Calculated properties

## Cu<sub>4</sub>As (I4/m, no. 87)
HSE12 results
mean density of states in a window of roughly ±0.2 eV centred on E<sub>F</sub>: 0.228 states/eV per atom

## ordered AgNa<sub>0.5</sub>Li<sub>0.5</sub>ZnSe<sub>2</sub> (C222, no. 21)
evGW0@PBEsol results
calculated E<sub>gap</sub>: 2.12 eV

## TiCu<sub>2</sub>Ni<sub>2</sub> (I4/mmm, no. 139)
PBEsol results
frequency of the lowest Γ-point optical mode (negative values denote imaginary frequencies): 140.4 cm⁻¹

## ordered Cs<sub>0.25</sub>K<sub>0.75</sub>H (I4/mmm, no. 139), biaxially strained by +2.4% in the (001) plane, cell otherwise fixed
PBEsol results
calculated E<sub>g</sub> (direct): 2.420 eV

## Ge<sub>3</sub>Pb<sub>2</sub>C<sub>3</sub> (Fmm2, no. 42)
PBEsol results
frequency of the lowest Γ-point optical mode (negative values denote imaginary frequencies): 72.55 cm⁻¹

## Cs2PdSe2 (Immm)
r²SCAN results
ρ<sub>calc</sub>: 5.388 g/cm³
nearest-neighbor distance averaged over all atoms: 2.976 Å
a-axis lattice constant: 3.861 Å
unit cell dimension b: 7.893 Å
unit-cell edge length c: 10.72 Å
mean Se-site bond distance (CN = 2): 2.516 Å

## Nb<sub>6</sub>Pt<sub>3</sub>CuNi<sub>2</sub> (C2/m, no. 12)
HSE06 results
volume: 15.1 Å3/atom

## MgBi<sub>2</sub>F<sub>12</sub> (P-1, no. 2)
rVV10 results
heat of formation: -2.26 eV atom⁻¹